DFT results

## Pt$_4$AgAu (C2/m), (001) surface plane
r²SCAN results
γ$_{surf}$: 0.92 J m⁻²

## CsLaIr$_4$Ge$_2$Si$_2$ (P4/mmm), (001) surface plane
r²SCAN results
γ$_{surf}$: 0.33 J m⁻²

## CuScS2 (P3m1), (01-13) surface
r2SCAN+rVV10 results
γ$_{surf}$: 0.77 J m⁻²

## KLu2CuS4 (Cmcm), (001) surface
r²SCAN results
γ$_{surf}$: 0.57 J m⁻²

## Pa3BrO8 (C2/m), (10-1) surface
r2SCAN+rVV10 results
γ$_{surf}$: 0.72 J m⁻²

## TcZn3In8Sn4P16(100) surface (No. 115)
r²SCAN results
γ$_{surf}$: 0.73 J m⁻²

## TaNbO$_5$ (P$\bar{1}$), (01$\bar{1}$) surface plane
r2SCAN+rVV10 results
γ$_{surf}$: 1.36 J m⁻²

## Au$_7$Hg (I4/mmm), (112) surface plane
r²SCAN results
remark: perhaps lowered by a distortion
γ$_{surf}$: 0.76 J m⁻²

## YThN$_2$ (R$\bar{3}$m), (10$\bar{1}$4) surface plane
r2SCAN+rVV10 results
γ$_{surf}$: 1.36 J m⁻²

## Si5O4N4 (Pmc21), (010) surface
r²SCAN results
γ$_{surf}$: 1.75 J m⁻²

## Mn2C (Pnnm), (110) surface
r²SCAN results
γ$_{surf}$: 1.95 J m⁻²

## CaNi$_2$Rh$_3$ (P6/mmm), (21$\bar{3}$2) surface plane, no spin
r²SCAN results
γ$_{surf}$: 1.96 J m⁻²

## SnGe$_2$ (P$\bar{3}$m1), (10$\bar{1}$3) surface plane
r²SCAN results
γ$_{surf}$: 0.89 J m⁻²

## BaPdPt$_2$ (P6$_3$/mmc), (0001) surface plane
r²SCAN results
γ$_{surf}$: 0.84 J m⁻²

## Sr$_2$NiBON (P4/nmm), (111) surface plane, no spin
r2SCAN+rVV10 results
γ$_{surf}$: 0.98 J m⁻²

## InSbS$_4$ (P2/m), (010) surface plane
r2SCAN+rVV10 results
γ$_{surf}$: 0.40 J m⁻²

## Cu2HgZn5Al2Te10 (C2), (10-1) surface
r2SCAN+rVV10 results
γ$_{surf}$: 0.46 J m⁻²

## Ag$_7$Hg(AsO$_4$)(SO$_4$)Te$_2$ (P2$_1$), (001) surface plane, another cut
r²SCAN results
γ$_{surf}$: 0.41 J m⁻²

## Lu$_2$Ru (I4/mmm), (001) surface plane
r²SCAN results
γ$_{surf}$: 0.78 J m⁻²

## Ti$_3$Bi (I4/mmm), (112) surface plane
GGA-PBEsol results
γ$_{surf}$: 1.20 J m⁻²

## Li$_5$Au$_6$Al (P2/m), (20$\bar{1}$) surface plane
r²SCAN results
γ$_{surf}$: 0.80 J m⁻²

## Al$_2$SbAs (Pmn2$_1$), (010) surface plane
r2SCAN+rVV10 results
γ$_{surf}$: 0.71 J m⁻²

## W$_4$Ni$_5$Pt$_3$ (P2), (001) surface plane, no spin
r²SCAN results
γ$_{surf}$: 2.38 J m⁻²

## Sr$_3$IrO$_6$ (P2$_1$/c), (001) surface plane
r²SCAN results
γ$_{surf}$: 1.07 J m⁻²

## TiFe (Pm-3m), (221) surface, no spin
r²SCAN results
γ$_{surf}$: 3.25 J m⁻²

## TlLaMo2O8 (I-4), (123) surface
r²SCAN results
remark: perhaps lowered by a distortion
γ$_{surf}$: 0.43 J m⁻²

## MgHgTe$_2$ (R3m), (11$\bar{2}$0) surface plane
r2SCAN+rVV10 results
γ$_{surf}$: 0.36 J m⁻²

## Ca$_3$Lu$_4$O$_9$ (C2/m), (101) surface plane
r²SCAN results
remark: may be polar
γ$_{surf}$: 1.53 J m⁻²

## BaSr$_3$Te$_2$Se$_2$ (R$\bar{3}$m), (10$\bar{1}$4) surface plane
r²SCAN results
γ$_{surf}$: 0.83 J m⁻²

## Al$_5$Si$_{18}$C$_{20}$PN$_4$ (P1), (010) surface plane
r²SCAN results
γ$_{surf}$: 2.94 J m⁻²

## Si$_7$C$_7$H$_4$ (Amm2), (010) surface plane
r2SCAN+rVV10 results
γ$_{surf}$: 0.17 J m⁻²

## L10 FeNi (P4/mmm), (201) surface
r²SCAN results
γ$_{surf}$: 2.56 J m⁻²